First-principles data

r2SCAN predicts that AuPt2Ca2 [C2/c, monoclinic] has a resistivity times mean free path along worst axis of 34.7 ×10⁻¹⁶ Ω m². r2SCAN+rVV10 shifted to the HSE06 gap gives Y2PrNa3Te6 [C2/m, monoclinic] a refractive index at 589 nm (perpendicular to the ab plane) of 2.75, a refractive index at 589 nm (along b) of 3.05 and a refractive index at 589 nm (along a) of 3.05. r2SCAN+rVV10 shifted to the HSE06 gap gives C9H6BrClO [P21/c] an onset of direct absorption at 1 per μm of 3.92 eV, a computed onset above band gap of 0.21 eV, an onset of direct absorption at 10 per μm of 4.16 eV, a direct absorption at 589 nm of 0.00 per μm and an efficiency of an ideal solar cell 0.5 μm thick by direct absorption of 0.1 %. r2SCAN predicts that ZnMgSeS [P3m1, trigonal] has an electron density of states mass of 0.18 m_e, an effective density of conduction states at 300 K of 2e+18 per cm³, a distance to the next conduction band of 1.34 eV, a hole mass of 0.96 m_e, a hole density of states mass of 2.0 m_e and an effective density of valence states at 300 K of 7.3e+19 per cm³. r2SCAN predicts that ZnAu3Ag4 [Immm, orthorhombic] has a unscreened plasma energy of free electrons of 8.34 eV, a least unscreened plasma energy over polarisations of 7.89 eV, a plasmonic quality −ε1/ε2 at 633 nm of 6.2, a sunlight absorbed by an opaque piece of 13 %, a daylight through a 10 nm film of 54 % and a width of hyperbolic range of 0.00 eV. r2SCAN predicts that RuMn3N [Pmmm, orthorhombic] has a field gradient Vzz (Ru) of 3.89 ×10²¹ V/m², a field gradient's asymmetry (Ru) of 0.77, a quadrupole coupling size (Ru) of 43.2 MHz, a highest NQR line (Ru) of 11.9 MHz, a field gradient Vzz (N) of 0.28 ×10²¹ V/m² and a field gradient's asymmetry (N) of 0.30. r2SCAN gives Sc4CPSe2 [P2/m] a reflectance (450 nm) of 36 %, a reflectance (550 nm) of 38 %, a reflectance (633 nm) of 36 % and a reflectance (650 nm) of 35 %. r2SCAN+rVV10 predicts that BiBa2Li2P [P-6m2, hexagonal] has a computed least direct gap of 0.99 eV and a computed band gap with spin-orbit coupling of 0.48 eV. r2SCAN gives Pd4Se [Fdd2, orthorhombic] a plasma frequency of 2.62 eV, a rms Fermi velocity of 2.99 ×10⁵ m/s, a resistivity times mean free path of 24.0 ×10⁻¹⁶ Ω m², a lowest plasma frequency of 1.94 eV, a highest plasma frequency of 3.03 eV and a resistivity times mean free path along best axis of 19.6 ×10⁻¹⁶ Ω m². r2SCAN predicts that Sc4GaSnO [Cmcm] has a sizes of spin moments (with spin-orbit coupling, Sc) of 0.13 μB and a net spin moment (with spin-orbit coupling) of 0.99 μB per formula unit. r2SCAN+U+rVV10 gives WCs3Cl8 [Cmc21, orthorhombic] a formation energy of -1.63 eV/atom. r2SCAN predicts that ZnIr5Y6 [Immm, orthorhombic] has a computed band gap of 0.00 eV.